DFT results

Formula & Symmetry & Theory & Mean density of states in a window of roughly ±0.2 eV centred on EF [states/eV per atom] \\
\hline
V2Au & C2/m & r2SCAN+rVV10 & 0.936 \\